Calculated properties

Within DFT-HSE06, AgYScAl (F-43m) is found to have a computed band gap of 0.00 eV.

La2Y2Ge2O (I4/mmm) (on the lattice of La2Y2Sn2O) was studied in DFT-HSE06, where its computed band gap equals 0.00 eV.